At the r2SCAN level, Co₃Zr₇ (space group P6₃mc, hexagonal) shows a Fermi-level DOS projected onto Zr 4d orbitals (per eV per Zr atom) of 0.81 and a Fermi-level DOS projected onto Co 3d orbitals (per eV per Co atom) of 0.50.